First-principles data

| crystal | symmetry | case | method | remark | result | measured |
|---|---|---|---|---|---|---|
| cubic RhSn₂ | Fm3̄m, #225 | biaxially strained by +2% in the (001) plane | N12 | - | density of states within about 0.2 eV of the Fermi level 0.398 states/eV per atom; mean Fermi velocity 8.054 10⁵ m/s; energy relative to the unstrained cell 7.677 meV/atom; mean in-plane stress, positive in tension 3.068 GPa | - |
| tetragonal Ta₂Si | I4/mcm, #140 | biaxially strained by +2.4% in the (110) plane | WC | - | density of states within about 0.2 eV of the Fermi level 0.571 states/eV per atom | - |
| VW3N4 | Amm2 | on the lattice of TaW3N4 | DFT-LDA | - | density of states within about 0.2 eV of the Fermi level 0.538 states/eV per atom | - |
| tetragonal In₃AuBi₄ | I4̄2m, #121 | fixed In₃AuSb₄ cell | HSE06 hybrid DFT | - | density of states within about 0.2 eV of the Fermi level 0.393 states/eV per atom | - |
| monoclinic ordered Zr₀.₅Ti₀.₅Se₂ | P2/m, #10 | biaxially strained by +3% in the (100) plane | optB88-vdW | doubtful: the average over energy may be far from the value at the Fermi level itself, and can even change the other way | density of states within about 0.2 eV of the Fermi level 0.258 states/eV per atom | - |
| monoclinic TiMoReS₆ | Cm, #8 | under 3 GPa | rVV10 | - | density of states within about 0.2 eV of the Fermi level 0.205 states/eV per atom | - |
| Hf2Sn | I4/mmm | on the lattice of Ti2Sn | HSE06 hybrid DFT | - | density of states within about 0.2 eV of the Fermi level 0.295 states/eV per atom; mean Fermi velocity 4.153 10⁵ m/s | - |
| hexagonal ScP | P6₃/mmc, #194 | - | HSE06 hybrid DFT | - | density of states within about 0.2 eV of the Fermi level 0.081 states/eV per atom | - |
| tetragonal Hf₂Ge | I4/mcm, #140 | +0.5% strain applied along the [110] axis | r2SCAN meta-GGA | - | density of states within about 0.2 eV of the Fermi level 0.322 states/eV per atom; energy relative to the unstrained cell 0.326 meV/atom; uniaxial stress, positive in tension 1.103 GPa | - |
| Cd5Cu | P-3m1 | - | DFT (PBEsol) | - | density of states within about 0.2 eV of the Fermi level 0.297 states/eV per atom; elastic constant C11 66.85 GPa; elastic constant C12 74.65 GPa; elastic constant C13 60.31 GPa; elastic constant C33 77.13 GPa; elastic constant C44 15.91 GPa | - |
| orthorhombic TaNb₅ | Cmmm, #65 | fixed TaMo₅ cell | rev-vdW-DF2 | - | density of states within about 0.2 eV of the Fermi level 1.261 states/eV per atom | - |
| rhombohedral Hf₂CrMn₃ | R3̄m, #166 | +1.5% strain applied along the [11̄00] axis | TASK | - | density of states within about 0.2 eV of the Fermi level 0.877 states/eV per atom; spin polarisation near the Fermi level -18.80 %; largest spin moment on one atom 3.444 μB | - |
| trigonal TaVCN | P3̄m1, #164 | - | DFT-LDA | - | density of states within about 0.2 eV of the Fermi level 0.626 states/eV per atom | - |
| orthorhombic Zr₂Pb₂CGe₃ | Pmm2, #25 | - | optB86b-vdW | doubtful: it relaxed to a cell whose proportions differ from the given one's by over 8% | density of states within about 0.2 eV of the Fermi level 0.599 states/eV per atom | - |
| hexagonal Hf₂S | P6₃/mmc, #194 | biaxially strained by -1.2% in the (101̄0) plane | HSE06 hybrid DFT | doubtful | density of states within about 0.2 eV of the Fermi level 0.303 states/eV per atom | - |
| tetragonal TaAs₂ | P4/nmm, #129 | - | r²SCAN+SOC | - | density of states within about 0.2 eV of the Fermi level 0.358 states/eV per atom | - |
| L12 TiAl₃ | - | - | r2SCAN meta-GGA | - | density of states within about 0.2 eV of the Fermi level 0.557 states/eV per atom; mean Fermi velocity 5.288 10⁵ m/s; shear modulus (Hill average) 79.08 GPa; Young's modulus (Hill average) 193.5 GPa; elastic constant C11 206.6 GPa; elastic constant C12 71.64 GPa | TiAl3 (DO_22, I4/mmm): Young's modulus 216 GPa (298 K); TiAl3 (tI8, I4/mmm): shear modulus 93 GPa (polycrystal, average of single-crystal constants) |
| hexagonal Cr₂GaB | P6₃/mmc, #194 | - | DFT (PBEsol) | - | density of states within about 0.2 eV of the Fermi level 0.877 states/eV per atom; shear modulus (Hill average) 119.6 GPa; Young's modulus (Hill average) 297.1 GPa; elastic constant C11 315.8 GPa; elastic constant C12 95.04 GPa; elastic constant C13 151.5 GPa | - |
| rhombohedral Mo₃N₂ | R3̄c, #167 | - | HSE12 | - | density of states within about 0.2 eV of the Fermi level 0.389 states/eV per atom | - |
| cubic WNb | Fd3̄m, #227 | fixed TaNb cell | rev-vdW-DF2 | - | density of states within about 0.2 eV of the Fermi level 0.782 states/eV per atom; mean Fermi velocity 6.269 10⁵ m/s | - |
| hexagonal ZrMoN₂ | P6̄m2, #187 | - | DFT (PBEsol) | - | density of states within about 0.2 eV of the Fermi level 0.542 states/eV per atom; mean Fermi velocity 2.620 10⁵ m/s; shear modulus (Hill average) 136.2 GPa; Young's modulus (Hill average) 355.4 GPa; elastic constant C11 488.0 GPa; elastic constant C12 200.2 GPa | - |
| cubic ordered Hf₀.₅Zr₀.₅Al₂ | F4̄3m, #216 | - | MS-B86bl | - | density of states within about 0.2 eV of the Fermi level 0.342 states/eV per atom | - |
| tetragonal LiBaInBi₂ | I4̄m2, #119 | - | r2SCAN meta-GGA | - | density of states within about 0.2 eV of the Fermi level 0.031 states/eV per atom | - |
| tetragonal Sr₂Cd₂SiGe | P4mm, #99 | fixed Sr₂Mg₂SiGe cell | DFT (PBEsol) | - | density of states within about 0.2 eV of the Fermi level 0.214 states/eV per atom | - |